First-principles data

RaMgGe (P4/nmm)
functional: DFT-r2SCAN
EFG tensor eigenvalue V_zz for Ra: 9.65 ×10²¹ V/m²
radium electric field gradient (EFG) asymmetry parameter: 0.00
EFG tensor eigenvalue V_zz for Mg: 0.04 ×10²¹ V/m²
magnesium electric field gradient (EFG) asymmetry parameter: 0.00
absolute value of eQV_zz/h at the magnesium nucleus: 0.203 MHz
maximum magnesium nuclear quadrupole resonance (NQR) frequency: 0.061 MHz

BaLaAlSe4 (P2_1/m)
functional: DFT-HSE06
calculated VBM–CBM gap: 2.04 eV

InSn3Se4 (P4/mmm)
functional: r2SCAN+rVV10
L*: 81
a* coordinate in CIELAB color space: -3
colour coordinate b*: -3
C* value in CIELAB color space: 4

SmAsS (Pnma)
functional: DFT-r2SCAN
distance between nearest arsenic atoms: 2.55 Å
NN Sm–S separation: 2.84 Å

Ca4YPd5 (P4/mmm)
functional: DFT-r2SCAN
spectral width of the hyperbolic regime: 0.00 eV
average interband ε₂ between 800 and 2500 nm: 37

BaGeTeO6 (P312)
functional: DFT-r2SCAN
modulus of elasticity in shear: 49.5 GPa
Young's modulus E: 129 GPa
transverse contraction ratio: 0.30
density ρ: 5.44 g/cc
modulus of hydrostatic compression: 100 GPa
A_U: 1.3

Hf4Rh2In5 (P2/m)
functional: DFT-r2SCAN
mean atoms-in-molecules (AIM) charge on Hf: 1.43 e
mean atoms-in-molecules (AIM) charge on Rh: -1.65 e
mean atoms-in-molecules (AIM) charge on In: -0.48 e

Cs3NaZn2Sn2 (Pm)
functional: DFT-r2SCAN
volume: 40.5 Å³ per atom

Rb2ReH9 (P-62m)
functional: DFT-r2SCAN
mean Bader basin volume V_Bader of Rb: 29.2 Å3
mean Bader basin volume V_Bader of Re: 13.4 Å3
mean Bader basin volume V_Bader of H: 9.9 Å3

Pd7Ga2Sn (I4/mmm)
functional: DFT-r2SCAN
volume-normalised absorption cross-section of a small spherical particle in water over 400–700 nm: 18 μm²/μm³
volume-normalised absorption cross-section of a small spherical particle in water over 700–1350 nm: 4.4 μm²/μm³

LiScPdIn (F-43m)
functional: DFT-r2SCAN
Sc 3d partial density of states at the Fermi level per eV per Sc atom: 1.43
Pd 4d partial density of states at the Fermi level per eV per Pd atom: 0.26
In 5s partial density of states at the Fermi level per eV per In atom: 0.018
In 5p partial density of states at the Fermi level per eV per In atom: 0.90

Pr2Mo4O15 (P-1)
functional: DFT-r2SCAN
mean atoms-in-molecules (AIM) charge on Pr: 2.37 e
mean atoms-in-molecules (AIM) charge on Mo: 2.77 e
mean atoms-in-molecules (AIM) charge on O: -1.06 e

La2Au4GeBi (P-3m1)
functional: DFT-r2SCAN
mean atoms-in-molecules (AIM) charge on La: 1.70 e
mean atoms-in-molecules (AIM) charge on Au: -0.81 e
mean atoms-in-molecules (AIM) charge on Ge: -0.14 e
mean atoms-in-molecules (AIM) charge on Bi: -0.01 e

YHfGe (I4/mmm)
functional: DFT-r2SCAN
EFG tensor eigenvalue V_zz for Y: -3.14 ×10²¹ V/m²
yttrium electric field gradient (EFG) asymmetry parameter: 0.00
EFG tensor eigenvalue V_zz for Hf: 4.78 ×10²¹ V/m²
hafnium electric field gradient (EFG) asymmetry parameter: 0.38
absolute value of eQV_zz/h at the hafnium nucleus: 389 MHz
maximum hafnium nuclear quadrupole resonance (NQR) frequency: 82.2 MHz

CsRb2BiCl6 (P2_1/c)
functional: r2SCAN+rVV10
absolute value of eQV_zz/h at the rubidium nucleus: 10.2 MHz
maximum rubidium nuclear quadrupole resonance (NQR) frequency: 5.26 MHz
EFG tensor eigenvalue V_zz for Bi: -4.18 ×10²¹ V/m²
bismuth electric field gradient (EFG) asymmetry parameter: 0.83
absolute value of eQV_zz/h at the bismuth nucleus: 42.7 MHz
maximum bismuth nuclear quadrupole resonance (NQR) frequency: 6.70 MHz

Tl2SrNb2O7 (C2/m)
functional: r2SCAN+rVV10 shifted to the HSE06 gap
calculated blueshift of the absorption onset from the bandgap: 1.58 eV
direct absorption onset at α = 10 μm⁻¹: 4.21 eV
direct-transition absorption coefficient α(589 nm): 0.00 per μm
ideal solar cell efficiency η (thickness L = 0.5 μm, direct absorption): 0.1 %

Sc2Mn2GeSiC (Cm)
functional: DFT-r2SCAN
volume: 14.8 Å³ per atom

AgPt2Te3 (P-3m1)
functional: DFT-r2SCAN
NN Pt–Te separation: 2.61 Å
NN Ag–Pt separation: 2.86 Å

Li3Ni4O8 (C2/m)
functional: DFT-HSE06
calculated VBM–CBM gap: 1.80 eV

CuMgNiF6 (P4_2nm)
functional: r2SCAN+U
absolute value of eQV_zz/h at the magnesium nucleus: 4.90 MHz
maximum magnesium nuclear quadrupole resonance (NQR) frequency: 1.32 MHz
EFG tensor eigenvalue V_zz for Ni: -3.72 ×10²¹ V/m²
nickel electric field gradient (EFG) asymmetry parameter: 0.03
absolute value of eQV_zz/h at the nickel nucleus: 14.6 MHz
maximum nickel nuclear quadrupole resonance (NQR) frequency: 7.28 MHz

Hf2NbGa2 (P4/mbm)
functional: DFT-r2SCAN
free-carrier plasma frequency: 3.03 eV
rms Fermi velocity ⟨v_F²⟩^(1/2): 3.04 ×10⁵ m/s
ρλ: 17.3 ×10⁻¹⁶ Ω m²
plasma frequency along the direction where it is lowest: 2.97 eV
ω_p,max: 3.13 eV
resistivity scaling figure of merit ρλ for the best axis: 16.4 ×10⁻¹⁶ Ω m²

NbMn (Pm-3m)
functional: DFT-r2SCAN
bulk elastic modulus: 232 GPa

NaTlMgCl6 (P-31c)
functional: r2SCAN+rVV10
m_h* (ab plane): 12 m_e
m_h* (∥ c): 4.0 m_e

Zr2TiNi3PdAs4 (Pm)
functional: DFT-r2SCAN
Pd 4d PDOS per atom integrated over occupied states: 9.1
band center ε_4d − E_F of occupied Pd states: -4.20 eV
As 4s PDOS per atom integrated over occupied states: 1.6
band center ε_4s − E_F of occupied As states: -12.17 eV
As 4p PDOS per atom integrated over occupied states: 3.8
band center ε_4p − E_F of occupied As states: -4.32 eV